Within BEEF-vdW, hexagonal Zn₃CuSc₃Si₂ (space group P6̄2m, hexagonal) (remark: doubtful: it includes the strain energy of another functional's geometry) is found to have an E_form of -0.55 eV per atom.
monoclinic Nb₄Li₄S₇O (space group Cm, monoclinic) was studied in DFT-PBEsol, where its E_form equals -1.47 eV per atom.
Within DFT-r2SCAN, Mg2SbAsTe4Br2 (space group Cm) is found to have an E_form of -0.72 eV per atom.
orthorhombic Co₃Fe₂Mn₃ (space group Pmm2, orthorhombic) was studied in MACE-MPA-0 (machine-learned potential), where its E_form equals 0.02 eV per atom.